DFT results

Sn2SeS (P2_1/m), at 300 K by r2SCAN+rVV10 -> median speed (heat carriers along the best direction) 1.3 km/s, median lifetime (heat carriers along the best direction) 7.4 ps
BiMg2IrO8 (Cmmm), at 300 K by r2SCAN -> median speed (heat carriers along the worst direction) 1.9 km/s, median lifetime (heat carriers along the worst direction) 21 ps
Cu3(TeO3)2Br2 (C2/m), at 300 K by r2SCAN+rVV10 -> median speed (heat carriers along the best direction) 2.3 km/s, median lifetime (heat carriers along the best direction) 5.5 ps
In3PS3 (Pmn2_1), at 600 K by r2SCAN+rVV10 -> median speed (heat carriers along the worst direction) 1.4 km/s, median lifetime (heat carriers along the worst direction) 8.9 ps
Be2(BO3)(OH)·H2O (P1), at 300 K by r2SCAN+rVV10 -> median speed (heat carriers along the best direction) 3.9 km/s, median lifetime (heat carriers along the best direction) 3.0 ps
Al5As3S3 (Pmm2), at 300 K by r2SCAN -> median speed (heat carriers along the best direction) 2.5 km/s, median lifetime (heat carriers along the best direction) 49 ps
CsRbCa2Bi2 (P4mm), at 300 K by r2SCAN+rVV10 -> median speed (heat carriers along the worst direction) 0.86 km/s, median lifetime (heat carriers along the worst direction) 13 ps
SnP2Se3S3 (R3), at 300 K by r2SCAN+rVV10 -> median speed (heat carriers along the worst direction) 1.4 km/s, median lifetime (heat carriers along the worst direction) 33 ps
Au2Se (P4/nmm), at 300 K by r2SCAN+rVV10 -> median speed (heat carriers along the worst direction) 0.92 km/s, median lifetime (heat carriers along the worst direction) 27 ps
Hf2N2Se (P6_3/mmc), at 600 K by r2SCAN -> median speed (heat carriers along the worst direction) 1.8 km/s, median lifetime (heat carriers along the worst direction) 8.5 ps
LaOBr (P4/nmm), at 300 K by r2SCAN -> median speed (heat carriers along the worst direction) 1.1 km/s, median lifetime (heat carriers along the worst direction) 8.6 ps
AgMgRhF6 (P-31c), at 300 K by r2SCAN -> median speed (heat carriers along the worst direction) 1.2 km/s, median lifetime (heat carriers along the worst direction) 5.4 ps
GaTeCl (Pnnm), at 600 K by r2SCAN+rVV10 -> median speed (heat carriers along the worst direction) 1.1 km/s, median lifetime (heat carriers along the worst direction) 22 ps
RbMnP (P4/nmm), at 600 K by r2SCAN+rVV10 -> median speed (heat carriers along the worst direction) 0.95 km/s, median lifetime (heat carriers along the worst direction) 14 ps
black phosphorus (P), at 300 K by r2SCAN+rVV10 -> median speed (heat carriers along the worst direction) 2.1 km/s, median lifetime (heat carriers along the worst direction) 32 ps
Sr2ZnBiAs (P2_1/m), at 300 K by r2SCAN+rVV10 -> median speed (heat carriers along the worst direction) 1.1 km/s, median lifetime (heat carriers along the worst direction) 13 ps
KTb2CuS4 (Cmcm), at 300 K by r2SCAN -> median speed (heat carriers along the worst direction) 1.7 km/s, median lifetime (heat carriers along the worst direction) 24 ps
CuInW2O8 (C2/c), at 300 K by r2SCAN -> median speed (heat carriers along the worst direction) 1.8 km/s, median lifetime (heat carriers along the worst direction) 12 ps
TmBi2O4I (P4/mmm), at 300 K by r2SCAN -> median speed (heat carriers along the worst direction) 1.6 km/s, median lifetime (heat carriers along the worst direction) 38 ps
Al2Se3 (P3m1), at 600 K by r2SCAN+rVV10 -> median speed (heat carriers along the worst direction) 1.8 km/s, median lifetime (heat carriers along the worst direction) 39 ps
Ag2AsPS4 (P1), at 300 K by r2SCAN+rVV10 -> median speed (heat carriers along the best direction) 1.4 km/s, median lifetime (heat carriers along the best direction) 10 ps
ZnSiP (C2/m), at 300 K by r2SCAN -> median speed (heat carriers along the worst direction) 1.5 km/s, median lifetime (heat carriers along the worst direction) 15 ps
BaAu2GeSe3S (P1), at 300 K by r2SCAN+rVV10 -> median speed (heat carriers along the best direction) 1.0 km/s, median lifetime (heat carriers along the best direction) 7.9 ps
Ca2Ag3TaO6 (C2/m), at 600 K by r2SCAN -> median speed (heat carriers along the best direction) 3.4 km/s, median lifetime (heat carriers along the best direction) 4.5 ps
Ga2S3 (Cm), at 600 K by r2SCAN+rVV10 -> median speed (heat carriers along the best direction) 2.1 km/s, median lifetime (heat carriers along the best direction) 8.3 ps
NiSiO3 (C2/c), at 300 K by r2SCAN+U -> median speed (heat carriers along the worst direction) 2.6 km/s, median lifetime (heat carriers along the worst direction) 5.6 ps
CaTe3O8 (C2/c), at 300 K by r2SCAN -> median speed (heat carriers along the worst direction) 1.6 km/s, median lifetime (heat carriers along the worst direction) 12 ps
SrCuO2 (Cmcm), at 300 K by r2SCAN -> median speed (heat carriers along the best direction) 2.7 km/s, median lifetime (heat carriers along the best direction) 7.8 ps
TaS4 (C2/c), at 300 K by r2SCAN+rVV10 -> median speed (heat carriers along the best direction) 3.3 km/s, median lifetime (heat carriers along the best direction) 18 ps
calcium-ferrite-type CaCr2O4, at 600 K by r2SCAN+U -> median speed (heat carriers along the best direction) 3.1 km/s, median lifetime (heat carriers along the best direction) 2.5 ps
Fr2CaH4 (I4/mmm), at 300 K by r2SCAN -> median speed (heat carriers along the best direction) 1.1 km/s, median lifetime (heat carriers along the best direction) 26 ps
VSb2O5 (Pnma), at 600 K by r2SCAN+U -> median speed (heat carriers along the worst direction) 1.1 km/s, median lifetime (heat carriers along the worst direction) 3.1 ps